PBE0-D3(BJ)/SMD//B3LYP-D4 gives neutral Sc–O bond hydrolysis in Sc(OH)F(H2O)–OSc(OH)2(H2O) (Sc2O3 cluster model) in water (3 further explicit waters, in pure water, hydrolysis) (remark: this method missed its lab check; the change with temperature is unreliable; the metal has fewer neighbors than in many solids, so may react far more easily than its film; the metal may hold too few waters; ωB97M-V's barriers on metals are below measured ones; forms with a further bridge, which can be much lower, were left out) a log10 of the Eyring rate constant per bond (s⁻¹) in pure water at 80 °C of 7.8.
HSE06 on r2SCAN geometries gives an O atom (bonded to 2 Ga and 2 Zn; 3.31 Å from the defect) at interstitial H (charge +1; as a hydroxyl; nearest metals Zn at 2.3 Å, Ga at 2.6 Å, Ga at 2.6 Å, Zn at 2.6 Å and Zn at 2.7 Å) in a-GaZnO (Ga:Zn = 1:1) (remark: such values missed their lab check; a learned potential made the glass) a NQCC C_Q for ¹⁷O of -1.97 MHz.
PBEsol on HSE06 geometries gives Ca on Zr's site in monoclinic ZrO2 [P21/c] (charge -1, spin 1/2, about C1 symmetry, nucleus: O with 3 Zr at 2.05 to 2.22 Å, 2.68 Å from the atom with the most spin) (remark: this charge is never the stable one) an a_iso(¹⁷O) of -7.80 MHz, an A_dip(¹⁷O) (A∥ = A_iso + 2A_dip) of -13.7 MHz, an eQV_zz/h at the ¹⁷O nucleus of -1.70 MHz and an atomic spin population (Voronoi partitioning) of 0.088 electrons.
r2SCAN with HSE06 band edges + a hydrogenic model with r2SCAN's band mass predicts that Y replacing Mg in ordered Mg0.5Zn0.5O [Pmc21] (an ordered alloy) (remark: the host's gap may be too narrow; this method missed its lab check) has a donor level (+/0) above Ev of 3.78 eV and a donor level (+/0) below Ec of 0.08 eV.
HSE06 on r2SCAN geometries predicts that an O atom (bonded to 1 In and 3 Zn; 2.83 Å from the defect) at interstitial H (charge -1; as H on metal; nearest metals Zn at 1.7 Å, Zn at 1.7 Å, Zn at 2.9 Å, Zn at 3.1 Å and Zn at 3.2 Å) in a-InZnO (In:Zn = 1:5) (remark: such values missed their lab check; a learned potential made the glass; usually not the lowest form at this charge) has a NQCC C_Q for ¹⁷O of 1.90 MHz.
BEEF-vdW on rev-vdW-DF2 geometries predicts that an ordered monolayer of the phosphonic acid C11H25O4P (R-PO(OH)2 → RPO3H* + H*, R = 11-hydroxyundecyl, H* on a surface anion) on unfunctionalized AlN(10-10) (2.59 molecules per nm², 2 per cell) (remark: not checked against measurements; protons moved, so the layer isn't quite the equation's product) has a per-molecule reaction energy ΔEr (from the uncoated surface and gaseous reactant, ΔEr < 0 favorable) of -6.71 eV.
rev-vdW-DF2//r2SCAN+rVV10 gives initially bare Ir(100), after adsorbing 0.9 Cl per nm² (1.18 nm² cell) (remark: r2SCAN+rVV10 missed its lab check on level shifts) a vacuum level relative to the Fermi level of 5.72 eV and a ΔΦ relative to the unmodified surface of -0.08 eV.
ωB97M-V/SMD//B3LYP-D4 gives the ZnSe cluster model Zn(OH)(H2O)2-SeH in the intermediate state of its Zn–Se bond-breaking reaction with HF in water (3 further explicit waters, etchant at 1 mol/L, a path on which the metal first binds the new group; at this point: with the bond whole and a new group other than water on the metal) a WBI of the Zn–Se bond to the leaving group of 0.42, a partial charge on the central Zn from IAO population analysis of 1.46 e, an IAO-derived partial atomic charge on the Se being displaced of -0.78 e and a Wiberg bond index of the newly formed Zn–F bond of 0.13.
PBE0-D3(BJ)/SMD//B3LYP-D4 gives the aqueous oxidation of the Si-H bond of Si(SiH3)3-H (a cluster model of silicon) by HO2⁻ (no further explicit waters, etchant at 1 mol/L, multistep oxidation) (remark: this method missed its lab check; the change with temperature is unreliable; B3LYP-D4 and ωB97M-V disagree, so the saddle may be misplaced; with so few waters the barrier may be far off) a log10 of the reaction rate per bond in 1/s from the Eyring equation at 80 °C with 1 M etchant of 5.0.
RPBE gives Ag diffusion along the coincidence interface of Cu(111) with Ti(0001) (matched at 4:3 surface cells, rotated by 30°, Ti strained by -0.6% and -0.6%) (remark: the same calculation in r2SCAN missed its lab check; an idealized interface; may depend on the cell's width) an energy of the Ag interstitial/interstitialcy relative to the lowest-energy Ag configuration there of 1.47 eV.
DFT (r2SCAN) predicts that a dangling bond on twofold Si-coordinated N with H added near the Si3N4/Si(001) interface (0.6 Å into the Si from interface 1) (remark: one site in one model; a lower structure may be missing; the same calculation in HSE06 missed its lab check) has an energy released on binding a free H atom, with the defect in charge state 0 both before and after of 3.88 eV, a BE relative to gas-phase atomic H (EF − EV = 0 in Si, positive = favorable binding) of 3.88 eV, a binding energy referenced to a single H atom in vacuum (Fermi level midway between the Si VBM and CBM, positive for exothermic binding) of 3.66 eV and a binding energy relative to an isolated H atom with the Fermi level at the Si conduction band minimum (positive = bound) of 3.28 eV.
RPBE//rev-vdW-DF2 predicts that the reaction Al(iPr-amd)(CH3)2* → Al(iPr-amd)(CH3)* + CH3* on Co(0001) (iPr-amd: N,N'-diisopropylacetamidinate) (remark: no saddle, as the path falls straight to the products) has an E_max of the proposed path vs. gas-phase reactant of 2.32 eV.
LDA on r2SCAN+rVV10 geometries gives a shorted capacitor of polar (Pca21) Hf0.5Zr0.5O2 (001) on Ti-ended TiN(111) and under Au(111) (8 cation planes thick, ordered alloy, rock-salt TiN and fcc Au strained to fit the film, abrupt single-domain model, polarization counted from cubic fluorite, polarized away from the top interface) (remark: not checked against measurements; the film became distorted at an interface) an out-of-plane electric field Ez inside the film (negative if antiparallel to P) of -10.3 MV/cm.
r2SCAN+rVV10 predicts that a Zr atom (in C6H18N3Zr; bonded to 3 N, and to N of the surface) of the adsorbed product of the step Zr(NMe2)4 → Zr(NMe2)3* + NMe2* on bare TiN(100) (coverage 0.86 per nm²) (remark: the program warned about the relaxation's electronic state; the product may have lower forms) has a minimum bond distance r_min(Zr–N) of 2.05 Å, a longest Zr–N bond length of 2.17 Å, a Zr(adsorbate)-N(surface) bond distance of 2.12 Å and a vertical position with respect to the top non-H surface atom prior to adsorption of 2.2 Å.
rev-vdW-DF2 gives the band of the rock of CH3 bonded to C (mixed with the C-C stretch of CH3 bonded to C; the highest in wavenumber of 3 such; one mode per cell) at the reacting site before the step O-SiH2(NHtBu)* + H2O → O-SiH2(OH)* + tBuNH2 (earlier: SiH2(NHtBu)2 binds at O-H and loses NHtBu as tBuNH2) on amorphous InGaZnO4 slab bearing 6.9 OH per square nanometer of surface (1.2 nm² cell) (remark: such values missed their lab check in r2SCAN+rVV10; one small patch, and a learned potential made the glass) a band position (harmonic approximation) of 1187 1/cm.
rev-vdW-DF2 gives the reaction Ru(acac)2(CO)2* + H* → Ru(acac)(CO)2* + Hacac* on Ru(0001) precovered with 7.5 H per nm² (1.59 nm² cell, Hacac: acetylacetone (enol), acac: acetylacetonate) (remark: this method missed its lab check on clean surfaces' barriers; only an estimate, as no saddle converged; the clean surface's cell may differ in width; the clean surface's value is doubtful) a transition-state energy relative to that on the clean surface, both referenced to the gas phase of 0.81 eV.